First-principles data

TiMoSi<sub>4</sub> (F222, orthorhombic) by HSE12s → volume per atom 13.5 Å³ per atom